First-principles data

crystal, symmetry, method, result, lab value
monoclinic BaRh2Ir2Si4, C2/m, SCAN, ρ 8.95 g cm⁻³; density of states at the Fermi level 0.35 per eV per atom, -
trigonal Ti3C2Cl, P-3m1, GGA-PBEsol, ρ 4.66 g cm⁻³; energy relative to competing phases 100 meV per atom; density of states at the Fermi level 0.61 per eV per atom, -
tetragonal K2HgSiO4, I-4, r²SCAN, ρ 4.84 g cm⁻³; atomisation energy per atom 4.24 eV per atom, -
tetragonal AgInSiSe4, I-4, r2SCAN+rVV10, ρ 5.30 g cm⁻³; energy relative to competing phases -3 meV per atom; atomisation energy per atom 3.58 eV per atom, -
monoclinic Lu2Bi2Ti3O12, P21/c, r2SCAN+U, ρ 7.92 g cm⁻³; energy relative to competing phases -3 meV per atom, -
cubic perovskite BaThO3, -, r²SCAN, ρ 7.24 g cm⁻³; energy relative to competing phases 110 meV per atom; atomisation energy per atom 6.83 eV per atom, "density = 7.63 g/cm³ (cubic perovskite, theoretical density)"
cubic Sr3LaO4, Pm-3m, GGA-PBEsol, ρ 5.83 g cm⁻³; energy relative to competing phases 44 meV per atom; density of states at the Fermi level 0.21 per eV per atom, -
Pt5Al2O4, R-3m, r²SCAN, ρ 13.82 g cm⁻³; energy relative to competing phases 28 meV per atom; density of states at the Fermi level 0.30 per eV per atom, -